formula & space group & theory & μ$_s$ (repulsion due to spin fluctuations) \\
\hline
orthorhombic Al$_2$IrCa & No. 63 & LDA & 0.09 \\